Calculated properties

| Crystal | Space group | Functional | Result |
|---|---|---|---|
| NaMnSb | P4/nmm | r2SCAN | band gap pressure coefficient -44.0 meV/GPa; calculated bandgap volume deformation potential αV 1.41 eV; calculated direct band gap deformation potential ∂Eg,dir/∂ln V 0.93 eV; logarithmic derivative of the magnetic moment with respect to volume 0.22; K 32.2 GPa |
| WSb3(PO4)6 | R3 | r2SCAN+U | band gap pressure coefficient -35.9 meV/GPa; calculated bandgap volume deformation potential αV 1.99 eV; calculated direct band gap deformation potential ∂Eg,dir/∂ln V 7.09 eV; K 55.4 GPa |
| NaMg2V3O10 | P-1 | r2SCAN | band gap pressure coefficient 27.3 meV/GPa; calculated bandgap volume deformation potential αV -2.09 eV; calculated direct band gap deformation potential ∂Eg,dir/∂ln V -2.00 eV; K 76.6 GPa |
| YSeF | P21/m | r2SCAN | band gap pressure coefficient -11.3 meV/GPa; calculated bandgap volume deformation potential αV 0.83 eV; calculated direct band gap deformation potential ∂Eg,dir/∂ln V 0.83 eV; K 73.8 GPa |
| NaOH·H2O | Pbca | r2SCAN+rVV10 | band gap pressure coefficient 125 meV/GPa; calculated bandgap volume deformation potential αV -3.54 eV; calculated direct band gap deformation potential ∂Eg,dir/∂ln V -3.70 eV; K 28.3 GPa |
| half-Heusler YPdSb | F-43m | r2SCAN | band gap pressure coefficient 2.9 meV/GPa; calculated bandgap volume deformation potential αV -0.27 eV; calculated direct band gap deformation potential ∂Eg,dir/∂ln V -1.99 eV; K 95.5 GPa |
| CaSb2S4 | C2 | r2SCAN+rVV10 | band gap pressure coefficient -73.2 meV/GPa; calculated bandgap volume deformation potential αV 2.09 eV; calculated direct band gap deformation potential ∂Eg,dir/∂ln V 2.10 eV; K 28.6 GPa |
| Mg2Mn(PO4)2 | P21/c | r2SCAN+U | band gap pressure coefficient 12.8 meV/GPa; calculated bandgap volume deformation potential αV -0.92 eV; calculated direct band gap deformation potential ∂Eg,dir/∂ln V -0.98 eV; logarithmic derivative of the magnetic moment with respect to volume 0.01; K 71.7 GPa |
| Mo2O2(PO4)(P2O7) | Cc | r2SCAN+U | band gap pressure coefficient -24.6 meV/GPa; calculated bandgap volume deformation potential αV 0.49 eV; calculated direct band gap deformation potential ∂Eg,dir/∂ln V 0.58 eV; logarithmic derivative of the magnetic moment with respect to volume 0.18; K 19.8 GPa |
| Ag2Hf(BO3)2 | C2/m | r2SCAN | band gap pressure coefficient 34.7 meV/GPa; calculated bandgap volume deformation potential αV -2.70 eV; K 77.9 GPa |
| ZnNi3O7 | R-3 | r2SCAN+U | band gap pressure coefficient 8.1 meV/GPa; calculated bandgap volume deformation potential αV -0.85 eV; calculated direct band gap deformation potential ∂Eg,dir/∂ln V -1.26 eV; K 105 GPa |
| Pd2SnO6 | C2/m | r2SCAN+rVV10 | band gap pressure coefficient -2.7 meV/GPa; calculated bandgap volume deformation potential αV 0.15 eV; calculated direct band gap deformation potential ∂Eg,dir/∂ln V 0.10 eV; K 53.7 GPa |
| Cu2MgS2 | P-3m1 | r2SCAN | band gap pressure coefficient 49.8 meV/GPa; calculated bandgap volume deformation potential αV -4.53 eV; K 90.9 GPa |
| LiGe2N3 | Cmc21 | r2SCAN | band gap pressure coefficient 39.5 meV/GPa; calculated bandgap volume deformation potential αV -5.34 eV; calculated direct band gap deformation potential ∂Eg,dir/∂ln V -5.34 eV; K 135 GPa |
| C10H8O8Zn | C2/c | r2SCAN+rVV10 | band gap pressure coefficient -56.4 meV/GPa; calculated bandgap volume deformation potential αV 1.25 eV; calculated direct band gap deformation potential ∂Eg,dir/∂ln V 1.02 eV; K 22.1 GPa |
| Lu2GeO5 | P21/c | r2SCAN | band gap pressure coefficient 16.9 meV/GPa; calculated bandgap volume deformation potential αV -2.13 eV; calculated direct band gap deformation potential ∂Eg,dir/∂ln V -1.87 eV; K 126 GPa |
| C6H18I4N2Pb | P21/c | r2SCAN+rVV10 | band gap pressure coefficient -56.2 meV/GPa; calculated bandgap volume deformation potential αV 0.80 eV; calculated direct band gap deformation potential ∂Eg,dir/∂ln V 0.80 eV; K 14.3 GPa |
| C15H26Br2N2Zn | P1 | r2SCAN+rVV10 | band gap pressure coefficient 104 meV/GPa; calculated bandgap volume deformation potential αV -1.28 eV; calculated direct band gap deformation potential ∂Eg,dir/∂ln V -0.95 eV; K 12.3 GPa |
| CdP2 | I4122 | r2SCAN | band gap pressure coefficient 16.2 meV/GPa; calculated bandgap volume deformation potential αV -0.84 eV; calculated direct band gap deformation potential ∂Eg,dir/∂ln V -1.59 eV; K 51.8 GPa |
| Pb(NH3)2Br2 | C2/m | r2SCAN+rVV10 | band gap pressure coefficient 91.7 meV/GPa; calculated bandgap volume deformation potential αV -0.81 eV; calculated direct band gap deformation potential ∂Eg,dir/∂ln V 0.79 eV; K 8.8 GPa |
| Bi5Al3Br12 | R-3c | r2SCAN+rVV10 | band gap pressure coefficient 3.9 meV/GPa; calculated bandgap volume deformation potential αV -0.07 eV; calculated direct band gap deformation potential ∂Eg,dir/∂ln V -0.22 eV; K 19.2 GPa |
| Zn2MnTa2O8 | C2/c | r2SCAN+U | band gap pressure coefficient -37.0 meV/GPa; calculated bandgap volume deformation potential αV 5.30 eV; calculated direct band gap deformation potential ∂Eg,dir/∂ln V 5.59 eV; logarithmic derivative of the magnetic moment with respect to volume 0.10; K 143 GPa |
| YGaS3 | Ama2 | r2SCAN+rVV10 | band gap pressure coefficient -138 meV/GPa; calculated bandgap volume deformation potential αV 2.96 eV; calculated direct band gap deformation potential ∂Eg,dir/∂ln V 2.96 eV; K 21.5 GPa |
| KBiP2Se6 | P21 | r2SCAN+rVV10 | band gap pressure coefficient -44.7 meV/GPa; calculated bandgap volume deformation potential αV 0.95 eV; calculated direct band gap deformation potential ∂Eg,dir/∂ln V 0.64 eV; K 21.2 GPa |
| K(HF)(H2PO4) | P21/c | r2SCAN | band gap pressure coefficient 196 meV/GPa; calculated bandgap volume deformation potential αV -3.66 eV; calculated direct band gap deformation potential ∂Eg,dir/∂ln V -3.85 eV; K 18.7 GPa |
| C9H3F5O2 | P-1 | r2SCAN+rVV10 | band gap pressure coefficient -94.6 meV/GPa; calculated bandgap volume deformation potential αV 1.23 eV; calculated direct band gap deformation potential ∂Eg,dir/∂ln V 1.11 eV; K 13.0 GPa |
| Ba2SeS6 | P-1 | r2SCAN+rVV10 | band gap pressure coefficient -11.6 meV/GPa; calculated bandgap volume deformation potential αV 0.34 eV; calculated direct band gap deformation potential ∂Eg,dir/∂ln V -0.20 eV; K 29.2 GPa |
| Ni5O4(AsO4)2 | C2 | r2SCAN+U | band gap pressure coefficient -0.3 meV/GPa; calculated bandgap volume deformation potential αV 0.03 eV; calculated direct band gap deformation potential ∂Eg,dir/∂ln V -0.11 eV; logarithmic derivative of the magnetic moment with respect to volume 0.71; K 111 GPa |
| Cu2GaAlTe4 | I-4 | r2SCAN+rVV10 | band gap pressure coefficient 37.4 meV/GPa; calculated bandgap volume deformation potential αV -2.18 eV; calculated direct band gap deformation potential ∂Eg,dir/∂ln V -4.37 eV; K 58.3 GPa |
| C10H8CdCl2I2N2 | P21/c | r2SCAN+rVV10 | band gap pressure coefficient 15.8 meV/GPa; calculated bandgap volume deformation potential αV -0.14 eV; calculated direct band gap deformation potential ∂Eg,dir/∂ln V 0.79 eV; K 8.9 GPa |
| CsMoO(P2O7) | P21/c | r2SCAN+U | band gap pressure coefficient 17.1 meV/GPa; calculated bandgap volume deformation potential αV -0.64 eV; calculated direct band gap deformation potential ∂Eg,dir/∂ln V -0.57 eV; logarithmic derivative of the magnetic moment with respect to volume 0.04; K 37.1 GPa |
| C15H17NO3 | P21 | r2SCAN+rVV10 | band gap pressure coefficient -45.5 meV/GPa; calculated bandgap volume deformation potential αV 0.49 eV; calculated direct band gap deformation potential ∂Eg,dir/∂ln V 0.30 eV; K 10.7 GPa |